{"compound": "BaZn2Si2", "space_group": "I4/mmm", "system": "neutral Si-on-Zn antisite (Si_Zn), supercell size: 25 atoms", "method": "r²SCAN", "mean outward displacement of first-shell atoms from the defect site [Å]": -0.050, "displacement d_max of the most displaced host atom [Å]": 0.067}
{"compound": "kutnahorite (CaMnC2O6)", "system": "Bi dopant on a Mn site (Bi_Mn), 1 out of 4", "method": "DD-RSH-CAM", "computed widest band gap in the vicinity of the Fermi level [eV]": 4.074, "computed energy gap between occupied and unoccupied states [eV]": 2.047, "total spin moment ms of the cell [μB]": 16, "max. atomic spin moment ms [μB]": 4.709}
{"compound": "BaAl2Ti2O8", "space_group": "P-3", "method": "GGA-PBEsol", "formation enthalpy [eV/atom]": -3.1}
{"compound": "ordered LaNiAs0.5P0.5", "space_group": "P-6m2", "system": "(11-20) face, 8.1 Å thick film", "method": "r²SCAN", "work function [eV]": 3.2}
{"compound": "Zr5NiSb3", "space_group": "P6_3/mcm", "system": "Co dopant on a Ni site (Co_Ni), doped with 25% cobalt", "method": "HSEsol", "electronic density of states near the Fermi level (within about 0.4 eV) [states/eV per atom]": 0.476}
{"compound": "InGa6AsSb6", "space_group": "Cm", "system": "neutral Sb vacancy (site 3 of 6), 42-atom cell, from the pure elements", "method": "GGA-PBEsol", "remark": "doubtful", "formation energy E_f [eV]": 1.3}
{"compound": "BaCu2Al", "space_group": "R-3m", "method": "HSE12", "computed energy band gap [eV]": 0.0}
{"compound": "PbCdSe2", "space_group": "C2/m", "system": "Li substituting for Pb (site 1 of 2), 1 in 12", "method": "r²SCAN+rVV10", "remark": "doubtful: it includes the strain energy of another functional's geometry", "substitution energy [eV]": -0.6}